Simulation summary

[ωB97M-V//ωB97X-D3(BJ)] gaseous Sn(hmds), name: (bis(trimethylsilyl)amido)tin: Sn 5p character of the orbital vacated on vertical ionization = 92 %, √⟨r²⟩ of the orbital emptied upon vertical ionization = 1.9 angstrom
[ωB97M-V//ωB97X-D3(BJ)] gaseous SnCp, name: (cyclopentadienyl)tin: Sn 5p character of the orbital vacated on vertical ionization = 86 %, C 2p character of the orbital vacated on vertical ionization = 12 %, √⟨r²⟩ of the orbital emptied upon vertical ionization = 2.1 angstrom
[ωB97M-V//ωB97X-D3(BJ)] gaseous SnH(NMe2), name: (dimethylamido)hydridotin: Sn 5p character of the orbital vacated on vertical ionization = 48 %, Sn 5s character of the orbital vacated on vertical ionization = 24 %, H 1s character of the orbital vacated on vertical ionization = 20 %, √⟨r²⟩ of the orbital emptied upon vertical ionization = 1.8 angstrom
[ωB97M-V//ωB97X-D3(BJ)] gaseous SnMe(NMe2), name: (dimethylamido)(methyl)tin: Sn 5p character of the orbital vacated on vertical ionization = 40 %, Sn 5s character of the orbital vacated on vertical ionization = 24 %, C 2p character of the orbital vacated on vertical ionization = 24 %, √⟨r²⟩ of the orbital emptied upon vertical ionization = 1.9 angstrom
[ωB97M-V//ωB97X-D3(BJ)] gaseous SnMe(NH2), name: amido(methyl)tin: Sn 5p character of the orbital vacated on vertical ionization = 39 %, C 2p character of the orbital vacated on vertical ionization = 25 %, Sn 5s character of the orbital vacated on vertical ionization = 24 %, H 1s character of the orbital vacated on vertical ionization = 5 %, √⟨r²⟩ of the orbital emptied upon vertical ionization = 1.9 angstrom
[ωB97M-V//ωB97X-D3(BJ)] gaseous Sn(O)H, name: hydridooxotin (remark: spin-contaminated): Sn 5p character of the orbital vacated on vertical ionization = 39 %, Sn 5s character of the orbital vacated on vertical ionization = 26 %, H 1s character of the orbital vacated on vertical ionization = 24 %, O 2p character of the orbital vacated on vertical ionization = 9 %, √⟨r²⟩ of the orbital emptied upon vertical ionization = 1.8 angstrom
[ωB97M-V//ωB97X-D3(BJ)] gaseous Sn(SiH3)2, name: bis(silyl)tin: Sn 5p character of the orbital vacated on vertical ionization = 50 %, Si 3p character of the orbital vacated on vertical ionization = 18 %, Sn 5s character of the orbital vacated on vertical ionization = 16 %, H 1s character of the orbital vacated on vertical ionization = 10 %, hole-orbital weight outside the occupied free-atom shells (vertical ionization) = 4 %, √⟨r²⟩ of the orbital emptied upon vertical ionization = 2.1 angstrom
[ωB97M-V//ωB97X-D3(BJ)] gaseous SnH(CF3), name: hydrido(trifluoromethyl)tin: Sn 5p character of the orbital vacated on vertical ionization = 46 %, Sn 5s character of the orbital vacated on vertical ionization = 20 %, F 2p character of the orbital vacated on vertical ionization = 10 %, H 1s character of the orbital vacated on vertical ionization = 9 %, C 2p character of the orbital vacated on vertical ionization = 7 %, hole-orbital weight outside the occupied free-atom shells (vertical ionization) = 4 %